| compound | case | theory | remark | result |
|---|---|---|---|---|
| thermal ALD of IrSi on Si-terminated IrSi(011) (axes b < a < c) from IrF6, then SiH4, then H2 | doses: 10 Pa for 2 s then 100 Pa for 10 s then 100 Pa for 10 s, with 5 s purges | a mean-field microkinetic model on optB88-vdW//rev-vdW-DF2 (worse than guessing on published processes) | this model missed its lab check; saturation is unsure, as dense layers rebuild the surface; self-limited growth, off the film's composition; the amount may depend on the film's assumed reach | net growth per cycle (GPC) of Ir at 100 °C 3.0 atoms/nm²; net growth per cycle (GPC) of Si at 100 °C 5.0 atoms/nm²; net growth per cycle (GPC) of Ir at 200 °C 4.8 atoms/nm²; net growth per cycle (GPC) of Si at 200 °C 7.9 atoms/nm²; net growth per cycle (GPC) of Ir at 300 °C 15 atoms/nm²; net growth per cycle (GPC) of Si at 300 °C 25 atoms/nm² |
| Ir-on-Ir(111) thermal ALD with the Ir(C<sub>2</sub>H<sub>4</sub>)<sub>2</sub>(acac) half-cycle followed by the O<sub>3</sub> half-cycle | doses: 10 Pa for 2 s then 100 Pa for 10 s, with 5 s purges, acac: acetylacetonate | a mean-field microkinetic model on rev-vdW-DF2 (worse than guessing on published processes) | this model missed its lab check; the model has no sink for the precursor's carbon, so any that stays limits growth; saturation is unsure, as dense layers rebuild the surface; unlimited, CVD-like growth from an endless supply of gas, with solid C favoured | net growth per cycle (GPC) of Ir at 400 °C 0.31 atoms/nm² |